Computed values

crystal & symmetry & case & functional & shortest hydrogen-molybdenum distance [Å] \\
\hline
Mo & No. 229 & Si_Mo-H_i pair, supercell of 108 sites, pair distance 3.62 Å, 1 shared host neighbour, H with 4 neighbouring Mo & r²SCAN & 1.83 \\